{"formula": "ordered Mg0.25Zn0.75Se", "sg": "P-43m, no. 215", "case": "substitutional cobalt on the magnesium site (CoMg), an ordered alloy, with the pure elements as reservoirs", "xc": "HSE06", "remark": "a hybrid suits this metal reservoir poorly; not checked against measurements", "defect formation energy E^f for a mid-gap Fermi level [eV]": 1.16, "most stable charge state with the Fermi level at midgap [e]": 0.00, "defect formation energy at the valence band maximum (q = 0) [eV]": 1.16}
{"formula": "ordered Mg0.5Zn0.5O", "sg": "Pmc21, no. 26", "case": "substitutional gold on the zinc site (AuZn), an ordered alloy, with the pure elements as reservoirs", "xc": "HSE06", "remark": "not checked against measurements", "defect formation energy E^f for a mid-gap Fermi level [eV]": 5.34, "most stable charge state with the Fermi level at midgap [e]": 0.00, "defect formation energy at the valence band maximum (q = +2) [eV]": 3.43, "defect formation energy at the valence band maximum (q = +1) [eV]": 3.87, "defect formation energy at the valence band maximum (q = 0) [eV]": 5.34, "defect formation energy at the valence band maximum (q = -1) [eV]": 7.49}
{"formula": "TeZn", "sg": "F-43m, no. 216", "case": "substitutional bismuth on the tellurium site (BiTe), with the pure elements as reservoirs", "xc": "HSE06", "remark": "not checked against measurements", "defect formation energy E^f for a mid-gap Fermi level [eV]": 1.81, "most stable charge state with the Fermi level at midgap [e]": -1, "defect formation energy at the valence band maximum (q = +1) [eV]": 2.27, "defect formation energy at the valence band maximum (q = 0) [eV]": 2.41, "defect formation energy at the valence band maximum (q = -1) [eV]": 2.97}
{"formula": "ordered In0.125Al0.875N", "sg": "Cm, no. 8", "case": "substitutional scandium on the aluminum site (ScAl), an ordered alloy, on the 2a site with 4 N neighbours at a mean 1.91 Å, with the pure elements as reservoirs", "xc": "HSE06", "remark": "a hybrid suits this metal reservoir poorly; not checked against measurements", "defect formation energy E^f for a mid-gap Fermi level [eV]": -0.28, "most stable charge state with the Fermi level at midgap [e]": 0.00, "defect formation energy at the valence band maximum (q = 0) [eV]": -0.28}
{"formula": "ordered In0.25Al0.75P", "sg": "P-43m, no. 215", "case": "substitutional niobium on the indium site (NbIn), an ordered alloy, with the pure elements as reservoirs", "xc": "rev-vdW-DF2 with HSE06 band edges", "remark": "not checked against measurements", "defect formation energy E^f for a mid-gap Fermi level [eV]": 1.51, "most stable charge state with the Fermi level at midgap [e]": 0.00}
{"formula": "ordered Mg0.125Zn0.875Se", "sg": "F-43m, no. 216", "case": "substitutional calcium on the magnesium site (CaMg), an ordered alloy, with the pure elements as reservoirs", "xc": "HSE06", "remark": "not checked against measurements", "defect formation energy E^f for a mid-gap Fermi level [eV]": -0.30, "most stable charge state with the Fermi level at midgap [e]": 0.00, "defect formation energy at the valence band maximum (q = 0) [eV]": -0.30}
{"formula": "ordered AlSb0.5As0.5", "sg": "P-4m2, no. 115", "case": "substitutional hafnium on the aluminum site (HfAl), an ordered alloy, with the pure elements as reservoirs", "xc": "rev-vdW-DF2 with HSE06 band edges", "remark": "not checked against measurements", "defect formation energy E^f for a mid-gap Fermi level [eV]": 1.09, "most stable charge state with the Fermi level at midgap [e]": 1}
{"formula": "ordered AlSb0.125As0.875", "sg": "F-43m, no. 216", "case": "substitutional erbium on the aluminum site (ErAl), an ordered alloy, on the 16e site with 4 As neighbours at a mean 2.48 Å, with the pure elements as reservoirs", "xc": "HSE06", "remark": "the guest's 4f shell is frozen; not checked against measurements", "defect formation energy E^f for a mid-gap Fermi level [eV]": -0.50, "most stable charge state with the Fermi level at midgap [e]": 0.00, "defect formation energy at the valence band maximum (q = 0) [eV]": -0.50}
{"formula": "tetragonal BaTiO3", "sg": "P4mm", "case": "interstitial C, with the pure elements as reservoirs", "xc": "HSE06", "remark": "the perfect host is probably unstable at 0 K; a lower state may be missing; not checked against measurements", "defect formation energy E^f for a mid-gap Fermi level [eV]": 0.63}
{"formula": "ordered ZnSe0.25S0.75", "sg": "P-43m, no. 215", "case": "substitutional boron on the selenium site (BSe), an ordered alloy, with the pure elements as reservoirs", "xc": "rev-vdW-DF2 with HSE06 band edges", "remark": "not checked against measurements", "defect formation energy E^f for a mid-gap Fermi level [eV]": 5.33, "most stable charge state with the Fermi level at midgap [e]": -1}
{"formula": "InSb-I", "case": "substitutional barium on the indium site (BaIn), with the pure elements as reservoirs", "xc": "HSE06", "remark": "an unsure finite-size correction; not converged with the cell's size; not checked against measurements", "defect formation energy E^f for a mid-gap Fermi level [eV]": 0.59, "most stable charge state with the Fermi level at midgap [e]": 1, "defect formation energy at the valence band maximum (q = +1) [eV]": 0.41}
{"formula": "ordered Ga0.25Al0.75P", "sg": "P-43m, no. 215", "case": "substitutional boron on the aluminum site (BAl), an ordered alloy, with the pure elements as reservoirs", "xc": "r2SCAN with HSE06 band edges", "remark": "not checked against measurements", "defect formation energy E^f for a mid-gap Fermi level [eV]": 1.91, "most stable charge state with the Fermi level at midgap [e]": 0.00}
{"formula": "ordered Ga0.5Al0.5Sb", "sg": "P-4m2, no. 115", "case": "substitutional niobium on the gallium site (NbGa), an ordered alloy, with the pure elements as reservoirs", "xc": "rev-vdW-DF2 with HSE06 band edges", "remark": "not checked against measurements", "defect formation energy E^f for a mid-gap Fermi level [eV]": 2.50, "most stable charge state with the Fermi level at midgap [e]": 0.00}
{"formula": "ordered Mg0.75Cd0.25Te", "sg": "P-43m, no. 215", "case": "substitutional iodine on the tellurium site (ITe), an ordered alloy, with the pure elements as reservoirs", "xc": "rev-vdW-DF2 with HSE06 band edges", "remark": "not checked against measurements", "defect formation energy E^f for a mid-gap Fermi level [eV]": 0.10, "most stable charge state with the Fermi level at midgap [e]": 1}
{"formula": "Bi3SbTe6", "sg": "R-3m", "case": "interstitial N, an ordered alloy, with the pure elements as reservoirs", "xc": "r2SCAN+rVV10 with HSE06 band edges", "remark": "a lower state may be missing; not checked against measurements", "defect formation energy E^f for a mid-gap Fermi level [eV]": 2.36, "most stable charge state with the Fermi level at midgap [e]": -1}
{"formula": "CuAu-ordered Ga0.5Al0.5As", "case": "Br on the As site, chemically ordered alloy, elemental reservoirs (Δμi = 0 for all species)", "xc": "rev-vdW-DF2 with HSE06 band edges", "remark": "not checked against measurements", "defect formation energy E^f for a mid-gap Fermi level [eV]": 1.27, "most stable charge state with the Fermi level at midgap [e]": 2}